Formula & Case & Functional & Remark & Result \\
\hline
AsH3 on clean CoSi2(111) with a Si-Co-Si trilayer termination & coverage 0.91 per nm², intact & vdW-DF2 & not checked against measurements & binding energy to the surface (negative if bound) -0.32 eV \\
MeNH2 adsorbed on bare Ge(100), with buckled dimers (p(2×2)) & coverage 0.78 per nm², intact & HSE06-D3//r2SCAN+rVV10 & the same calculation in r2SCAN+rVV10 missed its lab check & binding energy to the surface (negative if bound) -1.48 eV \\
Cl adatom on Al/Ni-terminated NiAl(110) & - & RPBE//rev-vdW-DF2 & the same calculation in rev-vdW-DF2 missed its lab check & ΔE_ads (negative for stable adsorption) -2.77 eV; ΔE_form (ref. HCl(g) and H2(g)) -0.57 eV \\
LaCp3 adsorbed on hydroxylated α-Al2O3(0001), with 15.3 bridging OH per nm² & coverage 0.73 per nm², intact & rev-vdW-DF2//r2SCAN+rVV10 & not checked against measurements & binding energy to the surface (negative if bound) -1.01 eV \\
NH2 on the 2×1 reconstructed Si(100) surface terminated by one F per dimer atom & coverage 0.85 per nm², intact & HSE06-D3//r2SCAN+rVV10 & not checked against measurements; at best metastable, as a reacted form is lower in r2SCAN+rVV10; a bond of the surface opens & binding energy to the surface (negative if bound) -2.45 eV \\
PH3 adsorbed on Si0.5Ge0.5(100) with OH on the Si and H on the Ge of each dimer, on alternate sides of the row & coverage 0.82 per nm², intact & RPBE-D3//r2SCAN+rVV10 & not checked against measurements; one random arrangement of the alloy & binding energy to the surface (negative if bound) -0.31 eV \\
B2H6 adsorbed on NH2/NH3-terminated AlN(0001), 3 NH2 and 1 NH3 per 4 top Al atoms & coverage 1.00 per nm², intact & r2SCAN+rVV10 & not checked against measurements; the slab has an unscreened polarization field & binding energy to the surface (negative if bound) -0.27 eV \\
SiBr3CH3 adsorbed on Si-terminated t-MoSi2(112) & - & r2SCAN+rVV10//rev-vdW-DF2 & the same calculation in rev-vdW-DF2 missed its lab check & ΔE_ads (negative for stable adsorption) -0.56 eV; formation energy referenced to gas-phase CH4, SiH4, HBr and H2 -2.91 eV \\